Task: estimate the rev-vdW-DF2 result for an ordered monolayer of the phosphonic acid C8H19O3P (R-PO(OH)2 → RPO3* + H2, R = octyl) on clean Mo(110) (4.77 molecules/nm², 1 per cell) (remark: this kind of calculation missed its lab check; such tilts were far too large).
Answer: tilt of the tails from the surface normal 35 degrees

Q: What does r2SCAN+rVV10 give for dichloro(tetramethylethylenediamine)cobalt adsorbed on bare Cu(111) (coverage 1.14 × 10¹⁴ cm⁻², molecular state) (remark: partly dissociated, with a bond stretched by over 18%; at best metastable, as a reacted form is lower in r2SCAN+rVV10)?
A: The net Bader charge on the adsorbate is -0.37 e, the work function change on adsorption is -1.78 eV and the magnitude of the adsorbate's Hirshfeld spin moment is 2.39 μB.

Q: What does one-shot HSE06 on r2SCAN+rVV10 orbitals and geometries give for a free-standing (110) film of 11 cation layers cut from zinc blende (F-43m) ZnO (bare slab, Miller indices for a 4.5 × 4.5 × 4.5 Å cell) (remark: not checked against measurements; the k-mesh can miss a band edge)?
A: The electron affinity (from the bulk band edge, mean of both faces) is 4.79 eV.

Q: What does r2SCAN + Boltzmann transport with a constant mean free path give for Lu₄Ru₇Ge₆ [No. 229] (crystal structure from r2SCAN) (remark: not checked against measurements)?
A: The transverse orbital magnetoresistance Δρ/ρ (averaged over three axes, with field times mean free path at 100 T nm) is 4.0 %, the transverse orbital magnetoresistance Δρ/ρ (averaged over three axes, with field times mean free path at 1000 T nm) is 78 %, the longitudinal orbital magnetoresistance Δρ/ρ (averaged over three axes, with field times mean free path at 100 T nm) is 2.2 % and the longitudinal orbital magnetoresistance Δρ/ρ (averaged over three axes, with field times mean free path at 1000 T nm) is 21 %.

Task: estimate the r2SCAN-D4//ωB97X-D3(BJ) result for electron-induced heterolytic cleavage of gas-phase Ga(OSiH₃) into the Ga cation and the SiH₃O anion (remark: not checked against measurements).
Answer: thermochemical threshold energy at 0 K 7.98 eV

Q: What does PBE0-D4//rev-vdW-DF2 give for the sublimation Al2(dmae)2Cl4(s) → Al2(dmae)2Cl4(g) (molecular crystal, P21/c symmetry, primitive-cell Z = 2, hypothetical structure with the Ga analogue as template) (remark: the same calculation in rev-vdW-DF2 missed its lab check on differences between like compounds)?
A: The static sublimation energy (no vibrations) is 137.1 kJ/mol, the sublimation enthalpy at 298 K is 132.3 kJ/mol and the D4 dispersion part of the static sublimation energy is 110.8 kJ/mol.

Task: estimate the HSE06 on r2SCAN geometries result for interstitial H (charge 0; as H on metal; nearest metals Zn at 2.0 Å, Ga at 2.5 Å, Zn at 2.6 Å, Ga at 2.8 Å and Ga at 3.2 Å) in non-crystalline InGaZnO₄ (remark: not checked against measurements; a learned potential made the glass; the structure isn't a minimum in HSE06; this form is never the stable one in HSE06).
Answer: standard deviation of the whole ESR pattern from In, Ga and H hyperfine splittings 20.9 mT, standard deviation of the whole ESR pattern from In, Ga and H hyperfine splittings (without the nucleus that adds most) 4.7 mT and participation ratio of the spin (as a share of a cell of about 170 atoms) 0.022

Task: estimate the r2SCAN+rVV10 result for Au_6/1T-HfS₂ (monolayer) (most stable configuration found, no reaction with the surface) (remark: this method missed its lab check; rests on an intact structure that is metastable against reacting with the surface).
Answer: binding energy per atom against isolated adatoms (positive if bound) 1.27 eV and energy to detach one atom as an isolated adatom 1.55 eV

Task: estimate the scalar-relativistic r2SCAN result for an isolated pair of neutral As and Nb atoms (lowest electronic state found).
Answer: highest occupied orbital energy (0.3 Å apart) -1.49 eV, highest occupied orbital energy (0.35 Å apart) -3.85 eV, highest occupied orbital energy (0.4 Å apart) -4.40 eV, highest occupied orbital energy (0.45 Å apart) -4.07 eV, highest occupied orbital energy (0.5 Å apart) -4.00 eV and highest occupied orbital energy (0.6 Å apart) -5.25 eV

Q: What does DFT-PBEsol give for wurtzite ZnO with Hf on 4.17% of the cation sites and compensating vacancies on 4.17% of the cation sites (stress-free, one quasi-random Zn44Hf2O48 cell) (remark: not checked against measurements; the gap is narrow, which makes responses unsure)?
A: The longitudinal sound speed along c at open circuit is 5.30 km/s.

Q: What does PBE0-D3(BJ)//ωB97X-D3(BJ) give for the reaction GeF₄(NH₃)(g) + e⁻ → GeF₄⁻(g) + NH₃⁺(g) + e⁻ (remark: not checked against measurements)?
A: The thermochemical threshold energy at 0 K is 9.25 eV.

Task: estimate the RPBE ΔSCF on r2SCAN+rVV10 geometries result for a surface Ru atom (bonded to 9 Ru, and to C of the adsorbate; 0.1 Å above the adsorbate-free surface's top heavy atom; one of 2 alike) beside intact adsorbed CF2 on clean Ru(0001) (θ = 0.99 nm⁻²) (remark: its lab check passed, but had no case like this).
Answer: core-level Ru 3d5/2 binding energy (from the Fermi level, calibrated to one measured line) 279.69 eV and core-level Ru 3d5/2 binding-energy shift (relative to the substrate's own line) -0.30 eV

Task: estimate the DFT-r2SCAN result for migration of the carbon interstitial in copper dialuminide [No. 140] (rate-limiting transition state for 3D diffusion, C with 2 Al and 2 Cu neighbors).
Answer: vibrational energy ħω of C in the fixed host (lower of two modes across the path) 50 meV and vibrational energy ħω of C in the fixed host (higher of two modes across the path) 102 meV

Task: estimate the transition-state theory on HSE06-D3(BJ)//r2SCAN+rVV10 result for the reaction [C4H10O3P]H* + Hf(NMe2)4 → [C4H10O3P]Hf(NMe2)3* + HNMe2 (Hf(NMe2)4 = tetrakis(dimethylamido)hafnium) at a full inhibitor layer of butylphosphonic acid (bound by BuPO3H2 + OH* → PC4H10O3* + H2O; 4.5 per nm²), less one molecule per cell, on hydroxylated monoclinic ZrO2(-111), with 4.5 bridging OH per nm² (1.33 nm² cell, gas at 10 Pa) (remark: not checked against measurements; a chelated product may be lower; from a constrained structure, not a true saddle; the reference layer relaxed to a lower form; the top may be a constrained point on the way into the layer; with estimated vibrations).
Answer: log10 of the reverse rate constant in s⁻¹ (250 °C) 2.3

Q: What does ωB97M-V//ωB97X-D3(BJ) give for the gas-phase dissociation Ru(OMe)⁻ → Ru + OCH3⁻ (remark: not checked against measurements; unsure, as CCSD(T) disagrees; a ground state's spin is unsure; an atom's spin-orbit lowering may be too small)?
A: The dissociation energy at 0 K is 2.25 eV.

Task: estimate the transition-state theory on optB88-vdW//r2SCAN+rVV10 result for the reaction [C2H5O]* + Hf(NMe2)4 → NMe2* + [C2H5O]Hf(NMe2)3 (Hf(NMe2)4 = tetrakis(dimethylamido)hafnium) at a full inhibitor layer of ethanol (bound by EtOH + OH* → C2H5O* + H2O; 3.4 per nm²) on amorphous MoO₃ with an OH density of 4.1 nm⁻², as a model of native Mo oxide (1.46 nm² supercell, gas pressure 10 Pa) (remark: not checked against measurements; from a constrained structure, not a true saddle; its electronic state is in doubt; one patch of a glass that a learned potential made; with estimated vibrations).
Answer: log10 of the net rate per site in s⁻¹, ignoring competing reactions (150 °C) 4.1, log10 of the net rate per site in s⁻¹, ignoring competing reactions (250 °C) 4.1 and log10 of the net rate per site in s⁻¹, ignoring competing reactions (350 °C) 4.0